{"compound": "low-density non-crystalline InGaZnO4 (mass density 5.24 g/cm³)", "system": "O atom (of a hydroxyl; neighbours Zn at 2.03 Å (which has 5 O), In at 2.14 Å (3 O); H at 0.977 Å; 0.98 Å from the defect) at interstitial H (charge -1; as a hydroxyl; nearest metals Zn at 2.5 Å, Ga at 2.5 Å, In at 2.6 Å, In at 2.7 Å and Zn at 3.0 Å)", "method": "HSE06 ΔSCF on r2SCAN geometries", "remark": "a learned potential made the glass; metals trap two of the electrons, and in HSE06 such forms are almost never as stable as charge +1; includes a lasting rearrangement of the glass; without the cell's charged background, about 0.2 eV higher per unit of positive charge", "E_B(O 1s) − ⟨E_B(O 1s, defect-free film)⟩ [eV]": 0.80}
{"compound": "H/Ru(0001) (1 ML, fcc hollow)", "system": "O atom (bonded to 2 O, and to Ru of the surface) of intact adsorbed O3, coverage 0.99 per nm²", "method": "r2SCAN ΔSCF on r2SCAN+rVV10 geometries", "remark": "not checked against measurements; at best metastable, as a reacted form is lower; a bond of the surface opens", "core-level O 1s binding-energy shift (relative to O bonded to 2 O in gaseous O3, after adding the adsorbate-free surface's work function) [eV]": -9.24, "initial-state part of the O 1s shift (relative to O bonded to 2 O in gaseous O3, after adding the adsorbate-free surface's work function) [eV]": -4.06, "final-state (screening) part of the O 1s shift (relative to O bonded to 2 O in gaseous O3, after adding the adsorbate-free surface's work function) [eV]": -5.18}
{"compound": "bixbyite In2O3", "system": "O(i)–H(i), charge +1, atom: O with 1 H at 1.03 Å, 4 In at 2.23 to 2.41 Å and 1 O at 2.42 Å, 1.0 Å from the defect", "method": "PBEsol ΔSCF on r2SCAN geometries", "remark": "such values missed their lab check", "O 1s core-electron binding energy shift (ΔCEBE) relative to the pristine lattice [eV]": 1.59}
{"compound": "hydroxylated monoclinic ZrO2(-111) surface (4.5 bridging OH/nm²)", "system": "O atom (bonded to Ru; accepting an H bond from O; one of 2 alike) of intact adsorbed RuO4, coverage 0.75 per nm²", "method": "PBEsol ΔSCF on r2SCAN+rVV10 geometries", "remark": "not checked against measurements; a bond of the surface opens; less sure, as electrons probably drifted into a level that the hole pulls down", "O 1s core-level shift with respect to Ru-bound O in gaseous RuO4 [eV]": -3.64}
{"compound": "silanol-terminated SiO2 (α-cristobalite, (101) face) with 4.9 single ≡Si–OH sites per nm²", "system": "O atom (in C6H20HfN3O3Sn; bonded to H, Sn and Hf) of the adsorbed product of the step Sn-O-H* + Hf(NMe2)4 → Sn-O-Hf(NMe2)3* + HNMe2 (earlier: SnCl4 binds at O-H and loses Cl as HCl, then H2O replaces the grafted group's Cl with OH, releasing HCl (three times)), coverage 0.61 per nm²", "method": "PBEsol ΔSCF on r2SCAN+rVV10 geometries", "remark": "not checked against measurements; the product may have lower forms", "ΔE_B(O 1s) relative to O bound to 2 H in H2O(g) [eV]": -2.21}
{"compound": "a-InGaZnO (In:Ga:Zn = 2:2:1)", "system": "O atom (of a hydroxyl; neighbours Zn at 1.91 Å (which has 4 O), Ga at 1.98 Å (5 O), Zn at 2.46 Å (5 O); H at 0.995 Å; 1.0 Å from the defect) at interstitial H (charge -1; as a hydroxyl; nearest metals Zn at 2.3 Å, Zn at 2.4 Å, Ga at 2.7 Å, Zn at 2.7 Å and Ga at 2.7 Å)", "method": "r2SCAN ΔSCF", "remark": "a learned potential made the glass; the structure isn't a minimum in HSE06; metals trap two of the electrons, and in HSE06 such forms are almost never as stable as charge +1; without the cell's charged background, about 0.2 eV higher per unit of positive charge", "E_B(O 1s) − ⟨E_B(O 1s, defect-free film)⟩ [eV]": 0.55}
{"compound": "bare Cu(111)", "system": "O atom (in C4FeO4; bonded to C; one of 4 alike) of reacted Fe(CO)5 (split into C4FeO4 (on Cu) and CO (on Cu)), coverage 1.14 per nm²", "method": "PBEsol ΔSCF on r2SCAN+rVV10 geometries", "remark": "not checked against measurements; other products may be lower", "O 1s BE shift (adsorbate-free surface's work function added, ref. average of the inequivalent C-bonded O atoms in Fe(CO)5 gas) [eV]": -3.49}
{"compound": "SiO2 on Si3N4", "system": "O atom (bonded to 2 Si at 1.59 to 1.61 Å with an angle of 134°; 4.1 Å from the defect's centre; 0.7 Å into the amorphous SiO2 from the interface) at an O vacancy (charge 0; 2.7 Å into the amorphous SiO2 from the interface) in a stack", "method": "HSE06 ΔSCF", "remark": "atoms' shifts narrowly missed their lab check; one small model of the interface", "O 1s core-level shift relative to the same atom in the defect-free structure [eV]": -0.02}